Calculated properties

* hcp sodium: DFT (PBE) θD from the mean sound velocity 197.1 K [experiment: Debye temperature = 159 K (hcp, calorimetric)]
* WCo2Ag [P4/mmm]: DFT (PBEsol) θD from the mean sound velocity 309.5 K
* HfSe2 [P21/c]: DFT (PBEsol) θD from the mean sound velocity 240.1 K
* Ge1 Mo1 Ti1 [P3m1, no. 156]: DFT (PBEsol) θD from the mean sound velocity 244.8 K